SnIr3La6 (I4/mcm)
functional: r2SCAN
heat of formation: -0.76 eV atom⁻¹

Re2N (P-31m)
functional: r2SCAN
heat of formation: 0.39 eV atom⁻¹
measured: Re2N (phase not stated): formation enthalpy 4.1 kJ/mol, or 0.014 eV/atom (298 K)